Computed values

When MnC3S (C2/m) is calculated with DFT (r2SCAN), the magnetic moment per atom is 0.00 Bohr magnetons per atom.
We ran r2SCAN+U on KMnF2 (Pmmm) and found that its computed energy gap is 1.48 eV.
When CsCoHfI7 (R3m) is calculated with DFT (PBE), the formation energy is -0.76 eV/atom.
We ran DFT (PBE) on Os7ZnB2 (P3m1) and found that its formation energy is -0.06 eV/atom.
We ran DFT (r2SCAN) on IrP2 (P21/c) and found that its magnetic moment per atom is 0.00 Bohr magnetons per atom.
We ran DFT (PBE) on half-Heusler NbCoSb (F-43m) and found that its cell volume per atom is 17.8 Å3/atom.
When Be2PtS3 (P42/mmc) is calculated with DD-r2SCANH with spin-orbit coupling, the computed energy gap is 2.61 eV.
When Ag2Hf3O7 (P63) is calculated with hybrid DFT (HSE06), the formation energy is -2.57 eV/atom.